Formula & Symmetry & System & Method & Surface energy [J/m2] \\
\hline
CrAu4 & I4/m & (110) surface, 4.6 Å film & RPBE & 1.06 \\